Crystal; Space group; Case; Method; Mean transverse strain [%]
InAlP₂; P3m1; +3% strain applied along the [11̄00] axis; DFT (PBEsol); -0.792
InNbS₄; P6̄m2; +2% strain applied along the [112̄0] axis; PBE+D3(BJ); -0.807